Computed values

When an YMnAlO<sub>5</sub>(0 1 0) slab [Pbam, no. 55] (terminated by half a plane of Y, with half a plane of O, half a plane of O, half a plane of Y and Al beneath, from the bulk band edges) is calculated with r²SCAN+U, the CBM depth below vacuum is 3.22 eV.

We ran DFT (r2SCAN) on a RuSeS(1 1 1) slab [P2<sub>1</sub>3, no. 198] (terminated by 3 S, with Se beneath, from the bulk band edges) and found that its CBM depth below vacuum is 5.59 eV.